Calculated properties

We ran r2SCAN meta-GGA on triclinic sodium vanadium molybdenum oxide (NaVMoO6) in P1, No. 1 and found that its net magnetic moment is 0.0 μB per atom.

We ran vdW-DF3-opt2 on monoclinic ordered TaSe0.5S2.5 in P21/m, No. 11 and found that its net magnetic moment is 0.0 μB per atom.

We ran r2SCAN meta-GGA on rhombohedral sodium silver tantalum oxide (NaAgTa2O6) in R3, No. 146 and found that its net magnetic moment is 0.0 μB per atom.

We ran r2SCAN meta-GGA on GeSi2C3 in Cmc21 and found that its net magnetic moment is 0.0 μB per atom.

We ran DFT (PBE) on Sr3CuZnSb3 in R3 and found that its net magnetic moment is 0.0 μB per atom.

We ran r2SCAN+rVV10 on Ba2TiO4 in Cmcm and found that its net magnetic moment is 0.0 μB per atom.

We ran r2SCAN meta-GGA on tetragonal rubidium gallium oxide (RbGaO2) in I-42d, No. 122 and found that its net magnetic moment is 0.0 μB per atom.

When TlTaO2I2 in P4/mmm is calculated with r2SCAN+rVV10, the net magnetic moment is 0.0 μB per atom.

We ran r2SCAN+rVV10 on rhombohedral Zr2GeTe2 in R-3m, No. 166 and found that its net magnetic moment is 0.0 μB per atom.

When tetragonal intermetallic Sr7Mg in P4/mmm, No. 123 is calculated with r2SCAN meta-GGA, the net magnetic moment is 0.0 μB per atom.

We ran r2SCAN meta-GGA on monoclinic Cu14ZnB22O33 in Cm, No. 8 and found that its net magnetic moment is 0.0 μB per atom.

We ran r2SCAN+rVV10 on orthorhombic lithium copper phosphide (Li2CuP) in Cmcm, No. 63 and found that its net magnetic moment is 0.0 μB per atom.

When rhombohedral BaSn(BO3)2 in R-3, No. 148 is calculated with DFT (PBEsol), the net magnetic moment is 0.0 μB per atom.

When orthorhombic sodium lead hydride (Na5Pb2H) in Immm, No. 71 is calculated with r2SCAN meta-GGA, the net magnetic moment is 0.0 μB per atom.

We ran r2SCAN meta-GGA on HfCd in P4/nmm and found that its net magnetic moment is 0.0 μB per atom.

We ran r2SCAN+rVV10 on monoclinic LiCuSb2S4 in P21/m, No. 11 and found that its net magnetic moment is 0.0 μB per atom.